Simulation summary

aqueous-phase hydrolysis of the Si-O linkage by water in the Si(OSiH3)2(OH)-OSiH3 cluster representing SiO2, in neat water with 3 additional explicit waters, associative route by r²SCAN-D4/SMD//B3LYP-D4 (remark: this method missed its lab check; the change with temperature is unreliable) -> log10 of the Eyring rate per bond in s⁻¹ (80 °C, in pure water) 0.7, log10 of the Eyring rate per bond in s⁻¹ (160 °C, in pure water) 1.2
the aqueous cleavage of the Si-O bond of Si(CH3)3-OSi(OH)3 (a cluster model of a silylated oxide or low-k film) by water (helped by HF), 3 further explicit waters, etchant at 1 mol/L, direct path with no adduct by r²SCAN-D4/SMD//B3LYP-D4 (remark: this method missed its lab check; the change with temperature is unreliable) -> log10 of the Eyring rate per bond in s⁻¹ (80 °C, 1 mol/L of etchant) -4.1
wet-etch step in which aqueous HF and H3O⁺ together break the Ge-O bond of the SiGe oxide model Ge(OH)2F-OSiH3, 3 more waters included explicitly, 1 mol dm⁻³ etchant with its components already associated, proceeds associatively by PBE0-D3(BJ)/SMD//B3LYP-D4 (remark: this method missed its lab check; the change with temperature is unreliable) -> log10 of the Eyring rate per bond in s⁻¹ (80 °C, 1 mol/L of preassociated etchant) 4.6
the aqueous cleavage of the Ge-Sn bond of GeH2(OH)-SnH3 (a cluster model of GeSn) by HF2⁻, 3 further explicit waters, etchant at 1 mol/L, direct path with no adduct by LC-ωPBE-D3(BJ)/SMD//B3LYP-D4 (remark: this method missed its lab check; the change with temperature is unreliable) -> log10 of the Eyring rate per bond in s⁻¹ (80 °C, 1 mol/L of etchant) -6.5
Si–C bond-breaking reaction in NH3-assisted aqueous hydrolysis of a low-k organosilicate, modeled by the SiF3-CH3 cluster, 3 additional explicit water molecules, 1 M etchant, associative mechanism by r²SCAN-D4/SMD//B3LYP-D4 (remark: this method missed its lab check; the change with temperature is unreliable) -> log10 of the Eyring rate per bond in s⁻¹ (80 °C, 1 mol/L of etchant) -6.6
Si-H scission by HF (aq., Si(GeH3)2(OH)-H cluster for SiGe), 3 additional explicit water molecules, 1 M etchant, associative mechanism by ωB97M-V/C-PCM//B3LYP-D4 (remark: this method missed its lab check; the change with temperature is unreliable) -> log10 of the Eyring rate per bond in s⁻¹ (80 °C, 1 mol/L of etchant) 0.4
aqueous Si–N hydrolysis of the Si(NHSiH3)2F-NHSiH3 cluster model of SiN_x with water as the attacking species, in neat water with 3 additional explicit waters, associative route by PBE0-D3(BJ)/SMD//B3LYP-D4 (remark: this method missed its lab check; the change with temperature is unreliable; ωB97M-V's Si-N barriers are far below those from measured etch rates) -> log10 of the Eyring rate per bond in s⁻¹ (80 °C, in pure water) 1.8, log10 of the Eyring rate per bond in s⁻¹ (160 °C, in pure water) 2.0
oxidative attack of peracetic acid on the Ge–Sn bond of GeH3–SnH3 (a cluster mimicking GeSn) in aqueous medium, microsolvated by 3 additional waters, 1 mol/L etchant, concerted oxidation by PBE0-D3(BJ)/SMD//B3LYP-D4 (remark: this method missed its lab check; the change with temperature is unreliable; B3LYP-D4 and ωB97M-V disagree, so the saddle may be misplaced) -> log10 of the Eyring rate per bond in s⁻¹ (80 °C, 1 mol/L of etchant) -5.8
aqueous-phase hydrolysis of the In-As linkage by water in the InCl2(H2O)-AsH2 cluster representing InAs, neat H₂O, hydrolytic route, 3 added explicit H₂O by r²SCAN-D4/SMD//B3LYP-D4 (remark: this method missed its lab check; the change with temperature is unreliable; the metal has fewer neighbors than in many solids, so may react far more easily than its film; the metal may hold too few waters; ωB97M-V's barriers on metals are below measured ones) -> log10 of the Eyring rate per bond in s⁻¹ (80 °C, in pure water) 0.6, log10 of the Eyring rate per bond in s⁻¹ (160 °C, in pure water) 1.2
the aqueous oxidation of the Si-C bond of Si(OH)3-CH2SiH3 (a cluster model of SiC or SiCO) by H2O2, 3 further explicit waters, etchant at 1 mol/L, multistep oxidation by ωB97M-V/C-PCM//B3LYP-D4 (remark: this method missed its lab check; the change with temperature is unreliable) -> log10 of the Eyring rate per bond in s⁻¹ (80 °C, 1 mol/L of etchant) -13.3
Ge–O bond cleavage in Ge(OH)3-OGeH3 (a cluster model of GeO2) by HF in aqueous solution, 3 additional explicit water molecules, 1 M etchant, associative mechanism by LC-ωPBE-D3(BJ)/SMD//B3LYP-D4 (remark: this method missed its lab check; the change with temperature is unreliable) -> log10 of the Eyring rate per bond in s⁻¹ (80 °C, 1 mol/L of etchant) 4.2
aqueous Si–C hydrolysis by H2O in SiC or SiCO modeled as a Si(OH)F2-CH2SiH3 cluster, in neat water with 3 additional explicit waters, associative route by DLPNO-CCSD(T)/CBS//B3LYP-D4 plus ωB97M-V/SMD solvation (remark: this method missed its lab check; the change with temperature is unreliable) -> log10 of the Eyring rate per bond in s⁻¹ (80 °C, in pure water) -14.3, log10 of the Eyring rate per bond in s⁻¹ (160 °C, in pure water) -10.8